Calculations on a Pca2_1 ZrO2 (110) slab in vacuum (8 cation layers) (polar axis: c, biaxial strain: -3%, adsorbates: none) with r²SCAN+rVV10 (remark: not checked against measurements; it may have no barrier to the lower form; only metastable) yield a layer-averaged cation Bader charge (cation layer 1, numbered from the side with the higher vacuum level) of 2.61 e, a layer-averaged cation Bader charge (cation layer 2, numbered from the side with the higher vacuum level) of 2.65 e, a layer-averaged cation Bader charge (cation layer 3, numbered from the side with the higher vacuum level) of 2.68 e, a layer-averaged cation Bader charge (cation layer 4, numbered from the side with the higher vacuum level) of 2.68 e, a layer-averaged cation Bader charge (cation layer 5, numbered from the side with the higher vacuum level) of 2.67 e and a layer-averaged cation Bader charge (cation layer 6, numbered from the side with the higher vacuum level) of 2.68 e. With r²SCAN+rVV10, we obtain for a free-standing (010) film of 6 cation layers cut from polar orthorhombic (Pca21) Hf0.5Zr0.5O2 (polar axis c, Hf and Zr in alternate planes, with 1 HCl taken up on each face per 27 Å² cell) (remark: not checked against measurements) an average Bader charge on the cations of cation plane 1, counting inwards from the surface (mean of the two sides) of 2.62 e, an average Bader charge on the cations of cation plane 2, counting inwards from the surface (mean of the two sides) of 2.67 e and an average Bader charge on the cations of cation plane 3, counting inwards from the surface (mean of the two sides) of 2.67 e. With r²SCAN+rVV10, we obtain for a Pca2_1 HfO2 (101) slab in vacuum (8 cation layers) (polarization axis c, -3% applied biaxial strain, 1 OH⁻ bound to the positively poled surface and as many H⁺ to the negatively poled one per 34 Å² cell) (remark: not checked against measurements) a cation Bader charge averaged over cation layer 1 (layer 1 at the positive polar face) of 2.59 e, a cation Bader charge averaged over cation layer 2 (layer 1 at the positive polar face) of 2.63 e, a cation Bader charge averaged over cation layer 3 (layer 1 at the positive polar face) of 2.65 e, a cation Bader charge averaged over cation layer 4 (layer 1 at the positive polar face) of 2.65 e, a cation Bader charge averaged over cation layer 5 (layer 1 at the positive polar face) of 2.65 e and a cation Bader charge averaged over cation layer 6 (layer 1 at the positive polar face) of 2.65 e. With r²SCAN+rVV10, we obtain for a substrate-free brookite-type TiO2 film ((001) orientation, 6 cation layers) (HF adsorbed on both surfaces at 5 per 50 Å² each, indexed to lattice parameters 9.2, 5.4 and 5.1 Å) (remark: not checked against measurements) an average Bader charge on the cations of cation plane 1, counting inwards from the surface (mean of the two sides) of 2.40 e, an average Bader charge on the cations of cation plane 2, counting inwards from the surface (mean of the two sides) of 2.34 e and an average Bader charge on the cations of cation plane 3, counting inwards from the surface (mean of the two sides) of 2.35 e. With r²SCAN+rVV10, we obtain for a freestanding Al2O3 thin film with (100) surfaces and 6 cation layers derived from the bulk θ structure (C2/m) (orientation referred to a 11.8 Å × 2.9 Å × 5.6 Å cell, 2×1 periodic cell, after adsorption of 1 NH3 per 33 Å² on each face) (remark: not checked against measurements) an average Bader charge on the cations of cation plane 1, counting inwards from the surface (mean of the two sides) of 2.50 e, an average Bader charge on the cations of cation plane 2, counting inwards from the surface (mean of the two sides) of 2.51 e and an average Bader charge on the cations of cation plane 3, counting inwards from the surface (mean of the two sides) of 2.51 e.